We ran HISS on H_i near the Al2O3/In0.5Ga0.5As(110) interface (8.0 Å into the In0.5Ga0.5As from interface 2, the lower (110) face of In0.5Ga0.5As against Al2O3, bonded to 1 As at charge +1, bonded to 1 Ga at charge -1) (remark: one site in one model; one charge is only metastable; the same calculation in HSE06 missed its lab check) and found that its thermodynamic charge-state transition energy (+1/0) from the valence band top of In0.5Ga0.5As is 1.25 eV and its thermodynamic charge-state transition energy (+1/-1) from the valence band top of In0.5Ga0.5As is 0.91 eV.